Calculated properties

formula; symmetry; functional; result
MnSn2Te3; Pnma; r2SCAN+rVV10; "effective electron mass in the c direction 1.0 m0; conduction-band effective mass along a 1.2 m0; effective electron mass in the b direction 1.3 m0"
LaNd3Al4O12; R32; DFT (r2SCAN); "m_e* in the ab plane 0.87 m0; effective electron mass in the c direction 0.86 m0"
CaSn2S5; Pmmn; r2SCAN+rVV10; "conduction-band effective mass along a 0.23 m0; effective electron mass in the c direction 0.40 m0; effective electron mass in the b direction 0.67 m0"
C13H18O2S5; C2/c; r2SCAN+rVV10; "effective electron mass in the b direction 3.0 m0; effective electron mass in the c direction 3.8 m0"